DFT results

Crystal	Space group	System	Theory	Frequency of the lowest Γ-point optical mode (negative values denote imaginary frequencies) [cm-1]
PtPdAg4	Pmmm	-	EAM (force field)	52.87
monoclinic PdPbS4	C2/m	constrained to the PdSnS4 lattice	r2SCAN+D3(BJ)	85.40